{"formula": "GaPdYCa", "sg": "Amm2", "xc": "r²SCAN", "quadrupole coupling size (Ga) [MHz]": 28.5, "highest NQR line (Ga) [MHz]": 15.3}
{"formula": "ZrCu₂Bi₂O₄S₂", "sg": "I4/mmm", "xc": "r²SCAN", "quadrupole coupling size (S) [MHz]": 3.19, "highest NQR line (S) [MHz]": 1.60}
{"formula": "Pd₂MgAs", "sg": "Pnma", "xc": "r²SCAN", "quadrupole coupling size (As) [MHz]": 59.1, "highest NQR line (As) [MHz]": 33.9}
{"formula": "LaMg2CrN4", "sg": "Pmn21", "xc": "r²SCAN", "quadrupole coupling size (Mg) [MHz]": 3.98, "highest NQR line (Mg) [MHz]": 1.10, "field gradient Vzz (Cr) [×10²¹ V/m²]": 6.47, "field gradient's asymmetry (Cr)": 0.22, "quadrupole coupling size (Cr) [MHz]": 23.5, "highest NQR line (Cr) [MHz]": 11.8}
{"formula": "TcSr₃N₃", "sg": "R3̄", "xc": "r²SCAN", "quadrupole coupling size (Tc) [MHz]": 9.32, "highest NQR line (Tc) [MHz]": 1.55, "field gradient Vzz (N) [×10²¹ V/m²]": -1.40, "field gradient's asymmetry (N)": 0.31, "quadrupole coupling size (N) [MHz]": 0.694, "highest NQR line (N) [MHz]": 0.574}
{"formula": "GaInRh", "sg": "P6̄2m", "xc": "r²SCAN", "quadrupole coupling size (Ga) [MHz]": 21.1, "highest NQR line (Ga) [MHz]": 10.5}
{"formula": "Al₃CuPd₂Hf₃", "sg": "P6̄2m", "xc": "r²SCAN", "quadrupole coupling size (Pd) [MHz]": 110, "highest NQR line (Pd) [MHz]": 32.9, "field gradient Vzz (Cu) [×10²¹ V/m²]": 2.48, "field gradient's asymmetry (Cu)": 0.00, "quadrupole coupling size (Cu) [MHz]": 13.2, "highest NQR line (Cu) [MHz]": 6.60}
{"formula": "Pr2NiZrO6", "sg": "P21/c", "xc": "r2SCAN+U", "quadrupole coupling size (Zr) [MHz]": 7.23, "highest NQR line (Zr) [MHz]": 1.98}
{"formula": "GaCaTeO₅", "sg": "C2/c", "xc": "r²SCAN", "quadrupole coupling size (Ga) [MHz]": 14.4, "highest NQR line (Ga) [MHz]": 7.33, "field gradient Vzz (Te) [×10²¹ V/m²]": -4.67, "field gradient's asymmetry (Te)": 0.37}
{"formula": "KAlVF6", "sg": "Imma", "xc": "r2SCAN+U", "quadrupole coupling size (Al) [MHz]": 4.38, "highest NQR line (Al) [MHz]": 1.31, "field gradient Vzz (V) [×10²¹ V/m²]": -2.58, "field gradient's asymmetry (V)": 0.74, "quadrupole coupling size (V) [MHz]": 3.24, "highest NQR line (V) [MHz]": 0.655}
{"formula": "Mo₃InLiO₈", "sg": "P3m1", "xc": "r2SCAN+U", "quadrupole coupling size (In) [MHz]": 84.3, "highest NQR line (In) [MHz]": 14.1, "field gradient Vzz (Mo) [×10²¹ V/m²]": -11.4, "field gradient's asymmetry (Mo)": 0.37, "quadrupole coupling size (Mo) [MHz]": 6.05, "highest NQR line (Mo) [MHz]": 1.77}
{"formula": "SnCuLaS₃", "sg": "P2₁/m", "xc": "r²SCAN", "quadrupole coupling size (Cu) [MHz]": 19.1, "highest NQR line (Cu) [MHz]": 9.63, "field gradient Vzz (Sn) [×10²¹ V/m²]": -2.84, "field gradient's asymmetry (Sn)": 0.25}
{"formula": "Ga₃ZnNi₂La₂", "sg": "Cmmm", "xc": "r²SCAN", "quadrupole coupling size (Ni) [MHz]": 13.9, "highest NQR line (Ni) [MHz]": 7.02, "field gradient Vzz (Zn) [×10²¹ V/m²]": -8.31, "field gradient's asymmetry (Zn)": 0.31, "quadrupole coupling size (Zn) [MHz]": 24.5, "highest NQR line (Zn) [MHz]": 7.22}
{"formula": "ZnInCrSe4", "sg": "Imma", "xc": "r²SCAN", "quadrupole coupling size (In) [MHz]": 52.1, "highest NQR line (In) [MHz]": 8.69, "field gradient Vzz (Cr) [×10²¹ V/m²]": -1.00, "field gradient's asymmetry (Cr)": 0.51, "quadrupole coupling size (Cr) [MHz]": 3.61, "highest NQR line (Cr) [MHz]": 1.88}
{"formula": "HfZrCu2Ge4", "sg": "P4mm", "xc": "r²SCAN", "quadrupole coupling size (Zr) [MHz]": 0.793, "highest NQR line (Zr) [MHz]": 0.238, "field gradient Vzz (Cu) [×10²¹ V/m²]": 1.08, "field gradient's asymmetry (Cu)": 0.06, "quadrupole coupling size (Cu) [MHz]": 5.72, "highest NQR line (Cu) [MHz]": 2.86}
{"formula": "elpasolite EuKCs₂F₆", "xc": "r²SCAN", "quadrupole coupling size (K) [MHz]": 0.424, "highest NQR line (K) [MHz]": 0.212, "field gradient Vzz (F) [×10²¹ V/m²]": 0.46, "field gradient's asymmetry (F)": 0.37}
{"formula": "Sc4Pd2AuIn", "sg": "R-3m", "xc": "r²SCAN", "quadrupole coupling size (In) [MHz]": 68.0, "highest NQR line (In) [MHz]": 11.3}
{"formula": "Rb2BiScTe4", "sg": "P2/m", "xc": "r2SCAN+rVV10", "quadrupole coupling size (Sc) [MHz]": 2.65, "highest NQR line (Sc) [MHz]": 0.515}
{"formula": "C34H42Cl2N2", "sg": "P-1", "xc": "r2SCAN+rVV10", "quadrupole coupling size (Cl) [MHz]": 68.6, "highest NQR line (Cl) [MHz]": 34.4}
{"formula": "MoHf₄Ge₃", "sg": "I4/mcm", "xc": "r²SCAN", "quadrupole coupling size (Mo) [MHz]": 4.13, "highest NQR line (Mo) [MHz]": 1.24}
{"formula": "ScMoSi", "sg": "Pnma", "xc": "r²SCAN", "quadrupole coupling size (Mo) [MHz]": 2.80, "highest NQR line (Mo) [MHz]": 0.810, "field gradient Vzz (Si) [×10²¹ V/m²]": -2.05, "field gradient's asymmetry (Si)": 0.14}
{"formula": "Ho2Co2Al", "sg": "Immm", "xc": "r²SCAN", "quadrupole coupling size (Al) [MHz]": 9.24, "highest NQR line (Al) [MHz]": 2.53}
{"formula": "Al₂PtLa", "sg": "Cmcm", "xc": "r²SCAN", "quadrupole coupling size (Al) [MHz]": 8.93, "highest NQR line (Al) [MHz]": 2.67}
{"formula": "BaBiO2(NO3)", "sg": "Cm", "xc": "r²SCAN", "quadrupole coupling size (Bi) [MHz]": 408, "highest NQR line (Bi) [MHz]": 67.1}
{"formula": "Y₂CS", "sg": "P6₃/mmc", "xc": "r²SCAN", "quadrupole coupling size (S) [MHz]": 2.61, "highest NQR line (S) [MHz]": 1.31}
{"formula": "Hf2Co5ZnB2", "sg": "P4/mbm", "xc": "r²SCAN", "quadrupole coupling size (Zn) [MHz]": 5.23, "highest NQR line (Zn) [MHz]": 1.57, "field gradient Vzz (B) [×10²¹ V/m²]": -0.23, "field gradient's asymmetry (B)": 0.63, "quadrupole coupling size (B) [MHz]": 0.226, "highest NQR line (B) [MHz]": 0.120}
{"formula": "Rh₂Mg₃Sc₃", "sg": "P6̄2m", "xc": "r²SCAN", "quadrupole coupling size (Mg) [MHz]": 7.26, "highest NQR line (Mg) [MHz]": 1.95, "field gradient Vzz (Rh) [×10²¹ V/m²]": 4.26, "field gradient's asymmetry (Rh)": 0.00}
{"formula": "BiAlGa", "sg": "P1̄", "xc": "r²SCAN", "quadrupole coupling size (Al) [MHz]": 5.56, "highest NQR line (Al) [MHz]": 1.50, "field gradient Vzz (Bi) [×10²¹ V/m²]": -24.0, "field gradient's asymmetry (Bi)": 0.93, "quadrupole coupling size (Bi) [MHz]": 245, "highest NQR line (Bi) [MHz]": 37.8}
{"formula": "LiGe₂MoO₆", "sg": "C2/c", "xc": "r2SCAN+U", "quadrupole coupling size (Ge) [MHz]": 37.6, "highest NQR line (Ge) [MHz]": 6.25, "field gradient Vzz (Mo) [×10²¹ V/m²]": -2.32, "field gradient's asymmetry (Mo)": 0.79, "quadrupole coupling size (Mo) [MHz]": 1.23, "highest NQR line (Mo) [MHz]": 0.338}
{"formula": "Sn₂MgSr", "sg": "P4/mmm", "xc": "r²SCAN", "quadrupole coupling size (Mg) [MHz]": 0.414, "highest NQR line (Mg) [MHz]": 0.124, "field gradient Vzz (Sn) [×10²¹ V/m²]": -17.8, "field gradient's asymmetry (Sn)": 0.78}
{"formula": "Ca₂RbCs₂Cl₇", "sg": "I4/mmm", "xc": "r2SCAN+rVV10", "quadrupole coupling size (Rb) [MHz]": 1.52, "highest NQR line (Rb) [MHz]": 0.759, "field gradient Vzz (Ca) [×10²¹ V/m²]": -0.36, "field gradient's asymmetry (Ca)": 0.00, "quadrupole coupling size (Ca) [MHz]": 0.357, "highest NQR line (Ca) [MHz]": 0.076}
{"formula": "Li₂Na₂B₂O₅", "sg": "Cmcm", "xc": "r²SCAN", "quadrupole coupling size (B) [MHz]": 2.56, "highest NQR line (B) [MHz]": 1.32}